AlNbO6Sr2 (P4/mmm, No. 123) was studied in PBE (remark: doubtful), where its hole mass (harmonic mean over directions) equals 1.384 m_e.